the gas-phase dissociative ionization e⁻ + Mg(iPr-amd) → Mg⁺ + iPr-amd + 2 e⁻ (iPr-amd: N,N'-diisopropylacetamidinato) was studied in ωB97M-V//ωB97X-D3(BJ) (remark: not checked against measurements), where its thermodynamic energy threshold E_thr at 0 K equals 9.97 eV.
the gas-phase ion-pair formation e⁻ + WCl5(SMe) → WCl4(SMe)⁺ + Cl⁻ + e⁻ was studied in PBE0-D3(BJ)//ωB97X-D3(BJ) (remark: not checked against measurements), where its thermodynamic energy threshold E_thr at 0 K equals 6.55 eV.
the gas-phase dissociative electron attachment e⁻ + MoPhF5 → MoPhF4 + F⁻ was studied in PBE0-D3(BJ)//ωB97X-D3(BJ) (remark: not checked against measurements), where its thermodynamic energy threshold E_thr at 0 K equals -0.30 eV.
Within B2GP-PLYP-D3(BJ)//ωB97X-D3(BJ), the gas-phase electron-impact dissociative ionization e + SnCl2Br → SnClBr⁺ + Cl + 2e (remark: not checked against measurements) is found to have a thermodynamic energy threshold E_thr at 0 K of 11.51 eV.
the gas-phase electron-impact dissociative ionization e + CoCl2(PH3) → CoCl(PH3)⁺ + Cl + 2e was studied in ωB97M-V//ωB97X-D3(BJ) (remark: not checked against measurements), where its thermodynamic energy threshold E_thr at 0 K equals 11.12 eV.
Within PBE0-D3(BJ)//ωB97X-D3(BJ), the gas-phase DEA reaction AlCl2(PH3) + e⁻ → AlCl(PH3) + Cl⁻ (remark: not checked against measurements) is found to have a thermodynamic energy threshold E_thr at 0 K of 0.04 eV.
Within ωB97M-V//ωB97X-D3(BJ), the gas-phase dissociative electron attachment e⁻ + n-C5H12 → CH3CHCH2CH2CH3 + H⁻ (parent molecule: pentane) (remark: not checked against measurements) is found to have a thermodynamic energy threshold E_thr at 0 K of 3.39 eV.
Within r2SCAN-D4//ωB97X-D3(BJ), the gas-phase ion-pair formation e⁻ + FeF(CO) → Fe(CO)⁺ + F⁻ + e⁻ (remark: not checked against measurements) is found to have a thermodynamic energy threshold E_thr at 0 K of 9.52 eV.